We ran DFT-r2SCAN on matlockite-type CaFCl and found that its density is 3.049 g/cm³, its mean distance to the nearest neighbour is 2.553 Å, its lattice constant a is 3.878 Å, its lattice constant c is 6.846 Å and its mean distance from the Ca site to its 4 nearest neighbours is 2.353 Å. In the lab, CaFCl (P4/nmm) shows a = 3.9 Å (PbFCl type).
We ran PW91 on PdCuSn₈ (space group C222, no. 21) (under uniaxial strain of -1.2% in the [100] direction) and found that its density of states within about 0.2 eV of the Fermi level is 0.416 states/eV per atom.